Computed values

[r²SCAN] rhombohedral O6 Si2 Sr1 Zn1 in No. 148 (remark: doubtful): orientationally averaged effective hole mass (harmonic average) = 1.984 mₑ
[GGA-PBEsol] Mg2HgZnTe4 in Cm: orientationally averaged effective hole mass (harmonic average) = 0.284 mₑ
[rev-vdW-DF2] hexagonal Al1 Ga1 S2 in No. 187: orientationally averaged effective hole mass (harmonic average) = 0.488 mₑ, Hill-averaged shear modulus GH = 21.72 GPa, modulus of elasticity (Hill average) = 53.96 GPa, C11 = 111.2 GPa, C12 = 29.74 GPa
[TASK] MgAl2GeO6 in R-3: orientationally averaged effective hole mass (harmonic average) = 2.422 mₑ, median energy of optical transitions = 15.36 eV
[r²SCAN] monoclinic Al1 P1 Rb1 in No. 12, uniaxial [010] strain of -1.6%: orientationally averaged effective hole mass (harmonic average) = 0.500 mₑ, E_strain = 1.543 meV per atom, uniaxial tensile stress (negative in compression) = -1.193 GPa
[GGA-PBEsol] monoclinic Cl5 Mn1 Mo1 in No. 15 (remark: doubtful): orientationally averaged effective hole mass (harmonic average) = 1.713 mₑ
[r2SCAN+D3(BJ)] triclinic C₁₀H₁₂P₂O₄ in No. 2: orientationally averaged effective hole mass (harmonic average) = 2.110 mₑ
[r²SCAN] triclinic As1 In2 S6 Sb1 Se2 in No. 1: orientationally averaged effective hole mass (harmonic average) = 0.998 mₑ